Calculated properties

- ordered W0.5Mo0.5Si2 [C2/m], neutral silicon-site vacancy (VSi) (next to 3 Mo, 5 Si and 2 W), relative to the pure elements, supercell of 36 atoms: DFT (PBEsol) defect formation energy 3.01 eV
- ordered Ca0.5Sr0.5F2 [R-3m], neutral fluorine interstitial (F_i), relative to the pure elements, supercell of 24 atoms: SevenNet-0+D3(BJ) (machine-learned potential) defect formation energy 0.13 eV